DFT results

r2SCAN on HSE06 geometries gives a complex of substitutional chlorine on the oxygen site and substitutional germanium on the aluminum site in corundum (aluminum oxide) (charge -1, spin 1/2, about C1 symmetry, nucleus: Ge with 3 O at 2.01 to 2.10 Å and 1 Cl at 2.65 Å, part of the defect and with the most spin) a quadrupole coupling eQVzz/h of ⁷³Ge of 154 MHz and a net spin on the atom (in its Voronoi cell) of 0.538 electrons.
DD-PBE0 on HSE06 geometries gives substitutional gold on the germanium site in rutile germania (charge 0, spin 1/2, about C2h symmetry, nucleus: Ge with 6 O at 1.82 to 1.93 Å, 2.94 Å from the atom with the most spin, mean of 2 alike) a quadrupole coupling eQVzz/h of ⁷³Ge of -26.1 MHz and a net spin on the atom (in its Voronoi cell) of -0.001 electrons.
DD-PBE0 on HSE06 geometries gives a complex of substitutional germanium on the aluminum site and substitutional germanium on the aluminum site in 2H-aluminum nitride (charge -1, spin 1/2, about Cs symmetry, nucleus: Ge with 4 N at 1.88 to 2.01 Å, part of the defect and with the most spin) (remark: this charge is never the stable one) a quadrupole coupling eQVzz/h of ⁷³Ge of -35.0 MHz and a net spin on the atom (in its Voronoi cell) of 0.281 electrons.
PBEsol on HSE06 geometries gives a complex of substitutional fluorine on the oxygen site and substitutional germanium on the zirconium site in monoclinic zirconium dioxide (charge 0, spin 1/2, on the O site with 3 Zr at a mean 2.09 Å, about C1 symmetry, nucleus: Ge with 4 O at 1.83 to 2.23 Å, part of the defect and with the most spin) (remark: this charge is never the stable one) a quadrupole coupling eQVzz/h of ⁷³Ge of 26.2 MHz and a net spin on the atom (in its Voronoi cell) of 0.418 electrons.